With r2SCAN, we obtain for Mo6AlGe [#115] a B0 of 244 GPa. Calculations on TiAu4 [I4/m] with r2SCAN yield a B0 of 158 GPa. With r2SCAN, we obtain for InSbSe [#6] a B0 of 16 GPa. With r2SCAN+rVV10, we obtain for Y8C3O2 [#12] a B0 of 88 GPa. Calculations on PbTeO3 [#76] with r2SCAN yield a B0 of 36 GPa. With r2SCAN, we obtain for SmInS3 [#26] a B0 of 74 GPa. Calculations on CuAl3As2Se2 [#115] with r2SCAN yield a B0 of 74 GPa. Calculations on K2AgAs [#63] with r2SCAN+rVV10 yield a B0 of 25 GPa.